Al3N2As (Imm2)
functional: r²SCAN+SOC
electronic density of states near the Fermi level (within about 0.4 eV): 0.114 states/eV per atom